Computed values

Task: estimate the RPBE result for TaN (P-6m2) (WC-type structure, in uniaxial strain normal to (0001), lateral lattice held) (remark: not checked against measurements; in r2SCAN an instability sets in before the peak).
Answer: theoretical strength in uniaxial strain, taken at the first true-stress peak 101.5 GPa and engineering tensile strain at peak stress 33 %

Q: What does DFT (PBEsol) give for SiO2 (#152) (α-quartz phase, strained along the (11-20) normal, zero transverse strain) (remark: not checked against measurements; the crystal gives way abruptly)?
A: The theoretical strength in uniaxial strain, taken at the first true-stress peak is 40.6 GPa and the engineering tensile strain at peak stress is 30.8 %.